According to LDA, 3R-TaS2 (R3m) (+1% biaxial strain in the (0001) plane) has a calculated band gap of 0.00 eV.